First-principles data

γ-brass Cu9Ga4 by r2SCAN → magnetic moment per atom 0.00 μB/atom
La1 O7 Sr2 V2 in Cmcm, orthorhombic by r2SCAN → shear modulus 82 GPa, Young's modulus E 210 GPa
Ni1 Pt3 W2 in C2/m, monoclinic, neutral missing Ni atom, μ_Ni at the Ni-rich limit by r2SCAN → energy of formation 1.64 eV
O5 Sn1 Th2 in P4/nmm, tetragonal by HSE06 → calculated min. direct gap 3.26 eV
ZnMo2F12 in R-3 by r2SCAN+U+rVV10 → mass per unit volume 4.17 g/cc, E_hull (compound itself excluded from the hull) 16 meV atom⁻¹
(001)-oriented Nb38 O39 Ru1 surface in Pmmm, orthorhombic by r2SCAN → surface formation energy 1.45 J m-2
(011)-oriented Ga2 Sc1 surface in Imma, orthorhombic by r2SCAN → workfunction 4.49 eV
Cu1 Ta1 Te4 Tl2 in C2/c, monoclinic by r2SCAN → high-frequency dielectric constant ε_∞ (r2SCAN) 9.65
Al1 Pt8 Si8 Ti7 in F-43m, cubic by r2SCAN → weighted surface energy of the Wulff shape 1.82 J m-2, flatness of the minimum-surface-energy crystal shape 1, elongation of the equilibrium crystal habit 1, equilibrium crystal shape (ECS) sphericity Ψ 0.92, energy of formation of a 5 nm nanocrystal -0.749 eV per atom
RbAlTh2Ti2O10 in P21/c by PBEsol → shear modulus 43 GPa, Young's modulus E 111 GPa
ThMn7Pt24 in Amm2 by r2SCAN → calculated VBM–CBM gap 0.00 eV
(201)-oriented Cd3 Mg3 Se4 Te2 surface in P-4m2, tetragonal by r2SCAN+rVV10 → surface formation energy 0.55 J m-2
(110)-oriented O2 Sn1 surface in Pbcn, orthorhombic by r2SCAN → surface formation energy 1.42 J m-2
stannite Cu2HgGeS4 by HSE06 → HSE06 hole complexity factor 1.2, smallest principal hole effective mass (HSE06) 0.67 m_e, HSE06-calculated hole mass m_h along the highest-mass direction 0.79 m_e, smallest HSE06 direct gap between the top two valence bands near the band edge 0.02 eV, assured hole complexity factor calculated with the HSE06 hybrid functional 1.2, assured hole DOS mass m_dh calculated with the HSE06 hybrid functional 0.82 m_e
Au2 Zn1 in P-3m1, trigonal by r2SCAN → compression modulus 133 GPa
Ag1 La2 O11 Sb3 in Pn-3, cubic by PBEsol → mean atomic volume 13.0 Å³/atom
Cu1 La3 Se7 Sn1 in P6_3, hexagonal by r2SCAN+rVV10 → self-trapped hole level depth 0.23 eV, stabilisation energy of the self-trapped hole relative to the delocalised hole 0.01 eV
Ni3 Pt8 Zn1 in P-3m1, trigonal by r2SCAN → maximum atomic magnetic moment μ_max 1.13 μ_B, magnetization 0.00 T, absolute spin polarisation at the Fermi level 0.00 %, energy of the lowest non-ferromagnetic order relative to the ferromagnetic state -29.1 meV per magnetic atom
Ca9(HTe)(OH)17 in R3m by r2SCAN+rVV10 → mass per unit volume 2.44 g/cc, E_hull (compound itself excluded from the hull) 44 meV atom⁻¹, energy of cohesion 4.45 eV per atom
Mn8Ge in I4/mmm, (110) surface, slab: large by RPBE (remark: relaxed again to a c axis 7% shorter than its try's) → adsorption energy of atomic hydrogen at the GGA-RPBE level -0.53 eV, adsorption energy of atomic nitrogen at the GGA-RPBE level -1.90 eV, hydrogen adsorption energy minus nitrogen adsorption energy calculated with the RPBE functional 1.37 eV
Ac2MgGeO6 in R-3 by HSE06 → mean atomic volume 12.2 Å³/atom
Ca2BN2H in P21/m by r2SCAN → high-frequency dielectric constant ε_∞ (r2SCAN) 4.22
Be3 Se2 Te1 in Imm2, orthorhombic by HSE06 → calculated min. direct gap 2.81 eV
(20-21)-oriented Al1 Be3 Cu1 O5 surface in P6_3mc, hexagonal by r2SCAN+U (remark: may be polar) → surface formation energy 1.46 J m-2
Co1 O9 V3 in C2/c, monoclinic by r2SCAN → mean atomic volume 14.1 Å³/atom
B2 MgAu in Pm-3m, (221) surface by r2SCAN → workfunction 3.91 eV
Au2 Cl3 K1 Si2 Sr4 in R-3m, rhombohedral by r2SCAN+rVV10 → formation energy from the elements -1.53 eV per atom
Cu2 Se3 Si1 Te1 Zn1 in Cm, monoclinic by r2SCAN → mean atomic volume 22.4 Å³/atom
C1 Nb1 Ti1 in P3m1, trigonal, neutral missing C atom, μ_C at the C-rich limit by r2SCAN → energy of formation 2.54 eV
(0001)-oriented C2 Hf3 S1 surface in P6_3/mmc, hexagonal by r2SCAN → workfunction 5.09 eV
Ag1 Se4 Ta2 in Pmc2_1, orthorhombic by r2SCAN → formation energy from the elements -0.76 eV per atom
Co2 Fe1 Rh9 in P-3m1, trigonal, H in an interstitial position by r2SCAN → binding energy of a single interstitial H atom -0.13 eV, partial atomic volume of a single added H atom 2.6 Å³, H-induced change in net cell magnetic moment (one atom added) -0.46 μ_B, loss of net moment upon insertion of a single hydrogen atom 0.46 μ_B